Calculated properties

In7AlN4P4 (No. 156) | LDA | calculated band gap Eg: 0.0 eV
TiCu2Al5 (I4/mmm) | r²SCAN | compression modulus: 124 GPa
Ti2MnRh2PdGa2 (No. 115) | GGA-PBEsol | c33: 263.6 GPa | c44: 111.0 GPa | ν_VRH: 0.326 | aggregate compressional wave velocity VP: 5.871 km s⁻¹ | transverse sound velocity vt of the polycrystalline aggregate: 2.984 km s⁻¹ | Debye temperature ΘD from the average sound velocity: 417.5 K
Ba2SbTaO6 (No. 148), at 6 GPa | HSE06@PBE | calculated band gap Eg: 2.6 eV
Ti3MoRu2 (No. 123) | r²SCAN | compression modulus: 212 GPa
SrHfS3 (R-3) | vdW-DF2 | conduction-band effective mass: 0.93 mₑ
SrIrGe3 (No. 107) | rev-vdW-DF2 | DOS near EF (about ±0.2 eV): 0.335 states/eV per atom
Rb4NiO4 (No. 12) | GGA-PBEsol | DOS near EF (about ±0.2 eV): 0.964 states/eV per atom | spin polarisation in the vicinity of the Fermi level: -99.63 % | maximum spin magnetic moment on a single atom: 0.839 Bohr magnetons